Calculated properties

| crystal | expt. | theory | remark | result |
|---|---|---|---|---|
| Sc5Si3 on InP(001) | - | r2SCAN with HSE06 band edges | this method failed its lab check | Schottky barrier height for electrons 0.22 eV; Schottky barrier height for holes 1.12 eV |
| cubic InSb(110)/palmierite-type Ba₃V₂O₈(011̄2) | - | r2SCAN+rVV10 | - | interface separation energy 0.45 J m-2; minimum interfacial distance 2.17 Å; interface dipole Δ 1.24 eV |
| hexagonal LaGa₂(101̄2)/tetragonal Cu₂ZnSiTe₄(001) | - | r2SCAN+rVV10 | this method failed a lab check: work of separation | interface separation energy 1.72 J m-2 |
| ErZn₁₂ contact to Ge(111) | - | r2SCAN meta-GGA | - | interface energy E_int 0.77 J m-2 |
| orthorhombic Mg₂SiO₄(101)/orthorhombic CaH₂(001) heterostructure | - | r2SCAN+rVV10 with HSE06 band edges | - | Ev(Mg₂SiO₄) - Ev(CaH₂) -1.57 eV; Ec(Mg₂SiO₄) - Ec(CaH₂) 1.08 eV |
| GdSi₂ contact to CdSe(0001) | - | r2SCAN with HSE06 band edges | this method failed its lab check; 4f levels left out | Schottky barrier height for electrons -0.29 eV; Schottky barrier height for holes 1.70 eV |
| Li contact to AlGaSb₂(001) | - | r2SCAN with HSE06 band edges | this method failed a lab check: a barrier's change between two contacts on one III–V crystal; this method failed a lab check: a barrier's change between two nitrides or other such compounds on Si or Ge | Schottky barrier height for electrons -0.09 eV; Schottky barrier height for holes 0.94 eV |
| NiAl contact to β-Ga₂O₃(001) | - | r2SCAN with HSE06 band edges | this method failed its lab check | Schottky barrier height for electrons 0.06 eV; Schottky barrier height for holes 4.13 eV |
| SrₓPb₁₋ₓSnO₃ (x = 0.5)/Ba₀.₅Pb₀.₅Zr₀.₅Ge₀.₅O₃ heterostructure on a (001) NdScO₃ substrate | - | a dielectric-dependent hybrid + SOC | this method failed a lab check: barrier for electrons | Ec(Ba₀.₅Pb₀.₅Zr₀.₅Ge₀.₅O₃) - Ec(Sr₀.₅Pb₀.₅SnO₃) 0.985 eV |
| trigonal Ta₂C(0001)/cubic CdS(111)A | - | r2SCAN+rVV10 | this method failed a lab check: work of separation | interface separation energy 3.16 J m-2 |
| cubic LiZn(100)/orthorhombic CaNb₂O₄(100) | - | r2SCAN+rVV10 | - | minimum interfacial distance 1.93 Å; interface dipole Δ -0.35 eV |
| fcc Pb(100)/orthorhombic Sb₂S₃(100) | - | r2SCAN+rVV10 | - | minimum interfacial distance 3.14 Å; interface dipole Δ -0.38 eV |
| orthorhombic BaAg₂(112)/cubic TiN(100) | - | r2SCAN+rVV10 | - | interface separation energy 0.93 J m-2; minimum interfacial distance 2.36 Å; contact potential -0.01 eV |
| orthorhombic Cu₂SnTe₃(010)/tetragonal PtS(100) Schottky contact | - | r2SCAN+rVV10 with HSE06 band edges | this method failed a lab check: a barrier's change between two metals on one substrate | Schottky barrier height for electrons 1.21 eV; Schottky barrier height for holes 0.36 eV |
| crystalline CrPd on amorphous ZrO2 with 4.5 O/nm² between them | - | r2SCAN meta-GGA | a learned potential made the glass | work function Φ of the detached electrode 5.397 eV; unrelaxed work of adhesion 3.078 J m-2 |
| AlP₁₋ₓSbₓ (x = 0.4375)/InₓGa₁₋ₓP (x = 0.75) heterostructure on a (110) InP substrate | - | HSE06 + SOC | - | Ec(In₀.₇₅Ga₀.₂₅P) - Ec(AlP₀.₅₆₂₅Sb₀.₄₃₇₅) -0.408 eV; Ev(AlP₀.₅₆₂₅Sb₀.₄₃₇₅) - Ev(In₀.₇₅Ga₀.₂₅P) 0.281 eV; theoretical band gap of AlP₀.₅₆₂₅Sb₀.₄₃₇₅ 1.389 eV; theoretical band gap of In₀.₇₅Ga₀.₂₅P 1.262 eV |
| a-Al₂O₃/SiGe insulator-semiconductor interface | - | r2SCAN with hybrid band edges, after melting in r2SCAN | this method failed its lab check | electron barrier height 2.037 eV; hole barrier height 4.332 eV |
| cubic ZnS(100)/cubic AlP(100) heterostructure, lattice match 2 | - | r2SCAN+rVV10 with dielectric-dependent hybrid r2SCAN band edges | - | Ev(ZnS) - Ev(AlP) -0.39 eV |
| In₀.₁₂₅Ga₀.₈₇₅As₀.₁₈₇₅P₀.₈₁₂₅/AlₓGa₁₋ₓP (x = 0.8125) heterostructure on a (001) Al₀.₈₁₂₅Ga₀.₁₈₇₅P substrate | - | HSE06 + SOC | - | Ec(Al₀.₈₁₂₅Ga₀.₁₈₇₅P) - Ec(In₀.₁₂₅Ga₀.₈₇₅As₀.₁₈₇₅P₀.₈₁₂₅) -0.437 eV; Ev(In₀.₁₂₅Ga₀.₈₇₅As₀.₁₈₇₅P₀.₈₁₂₅) - Ev(Al₀.₈₁₂₅Ga₀.₁₈₇₅P) 0.710 eV; theoretical band gap of In₀.₁₂₅Ga₀.₈₇₅As₀.₁₈₇₅P₀.₈₁₂₅ 1.972 eV; theoretical band gap of Al₀.₈₁₂₅Ga₀.₁₈₇₅P 2.245 eV |
| Ba₀.₅Pb₀.₅Zr₀.₇₅Ti₀.₂₅O₃/LaAlₓLu₁₋ₓO₃ (x = 0.5) heterostructure on a (001) CaZrO₃ substrate | - | a dielectric-dependent hybrid + SOC | this method failed a lab check: barrier for electrons | Ec(LaAl₀.₅Lu₀.₅O₃) - Ec(Ba₀.₅Pb₀.₅Zr₀.₇₅Ti₀.₂₅O₃) 2.454 eV |
| cubic PdCu₃(111)/α-Cr₂O₃(0001) | - | r2SCAN+rVV10 | - | minimum interfacial distance 2.24 Å; interface dipole Δ 1.40 eV |
| Er on Si(111) | - | r2SCAN meta-GGA | - | interface energy E_int -1.64 J m-2 |
| orthorhombic BaPd(010)/trigonal Te(101̄0) Schottky contact | - | r2SCAN+rVV10 with HSE06 band edges | this method failed a lab check: a barrier's change between two metals on one substrate | Schottky barrier height for electrons 0.37 eV; Schottky barrier height for holes 0.04 eV |
| Fd-3m Ge(110) on F-43m CuBr(110) | the interface of Ge with CuBr: valence band offset = 0.7 eV (in size, photoemission), conduction band offset = 1.6 eV (CuBr's edge is the higher, photoemission) | HSE06 hybrid DFT | not checked against measurements | Ev(Ge) - Ev(CuBr) 0.99 eV; Ec(Ge) - Ec(CuBr) -0.47 eV |
| cubic PdCu₃(100)/hexagonal GaS(0001) | - | r2SCAN+rVV10 | - | minimum interfacial distance 2.38 Å; interface dipole Δ 0.60 eV |
| Bi contact to F-terminated diamond(111) | - | r2SCAN with HSE06 band edges | this method failed its lab check | Schottky barrier height for electrons 0.65 eV; Schottky barrier height for holes 4.65 eV |
| CdS₁₋ₓTeₓ (x = 0.3125)/InAs heterostructure on a (110) GaSb substrate | - | HSE06 + SOC | this method failed a lab check: barrier for electrons | Ec(InAs) - Ec(CdS₀.₆₈₇₅Te₀.₃₁₂₅) -0.433 eV |
| fluorite CaF₂(111)/orthorhombic BaPdS₂(010) | - | r2SCAN+rVV10 | - | interface separation energy 0.41 J m-2; minimum interfacial distance 2.54 Å; interface dipole Δ 0.31 eV |
| MgPSe3 on SiH | - | r2SCAN+rVV10 with HSE06 band edges | - | Ec(MgPSe₃) - Ec(SiH) -0.904 eV |
| orthorhombic SrHfO₃(001)/tetragonal HgCdTe₂(100) [zincblende (110)] heterostructure | - | r2SCAN+rVV10 with HSE06 band edges | - | Ev(SrHfO₃) - Ev(HgCdTe₂) -2.87 eV; Ec(SrHfO₃) - Ec(HgCdTe₂) 2.44 eV |
| antiperovskite Ti₃InN(100)/cubic SrO(100) Schottky contact | - | r2SCAN+rVV10 with HSE06 band edges | this method failed a lab check: a barrier's change between two metals on one substrate | Schottky barrier height for electrons 0.30 eV; Schottky barrier height for holes 4.48 eV |
| GdSi₂ contact to AlAs(001) | - | r2SCAN meta-GGA | - | interface energy E_int -0.18 J m-2 |